Calculations on B at the Σ7 (321) symmetric tilt boundary with a [-111] tilt axis in fcc rhodium (interstitial solute, 1.23×10¹⁴ atoms/cm²) with DFT-r2SCAN yield a closest B-Rh approach of 2.14 Å, a QTAIM (Bader) atomic charge of the B solute of 0.13 e and a normal expansion relative to the clean grain boundary of 0.05 Å.